Calculated properties

YAlO3 (space group Pnma), interstitial Al by DD-RSH-CAM (remark: further charges may be stable) => E_ZPL (hole capture, initial charge +2) 5.79 eV, relaxation energy for hole capture in charge state +2 2.12 eV, vertical emission energy for radiative hole capture by the +2 state 3.66 eV, free-to-bound emission linewidth at 300 K (hole capture in charge state +2) 0.89 eV
Mg₄P₆N₁₂S (space group I-43m), Li replacing Mg by r2SCAN with HSE06 band edges (remark: further charges may be stable) => 0–0 transition energy for electron capture starting from charge state 0 4.88 eV, reorganisation energy λ for electron capture by a centre of charge 0 0.98 eV, mean phonon energy ħω for electron capture at q = 0 48 meV, lower bound on the Huang–Rhys factor S for electron capture in charge state 0 20.6, classical NMP barrier (e⁻ capture, initial charge state 0) 3.88 eV, luminescence peak if a centre of charge 0 captures an electron radiatively 3.90 eV
Bi₂ErO₄Cl (space group P4/mmm), Sn replacing Bi by r2SCAN with HSE06 band edges => E_ZPL (hole capture, initial charge -1) 1.73 eV, relaxation energy for hole capture in charge state -1 0.87 eV, ⟨ħω⟩ (h⁺ capture, initial q = -1) 41 meV, S (Huang–Rhys, lower bound) for h⁺ capture at q = -1 21.1, classical barrier height Eb for nonradiative h⁺ capture at q = -1 0.21 eV, vertical emission energy for radiative hole capture by the -1 state 0.85 eV
GeSe₂ (space group Fdd2), F replacing Se, site 16b at 0.06 0.13 0.67 by r2SCAN+rVV10 with HSE06 band edges => E_ZPL (hole capture, initial charge 0) 1.30 eV, relaxation energy for hole capture in charge state 0 0.71 eV, ⟨ħω⟩ (h⁺ capture, initial q = 0) 20 meV, S (Huang–Rhys, lower bound) for h⁺ capture at q = 0 35.7, classical barrier height Eb for nonradiative h⁺ capture at q = 0 0.12 eV, vertical emission energy for radiative hole capture by the 0 state 0.59 eV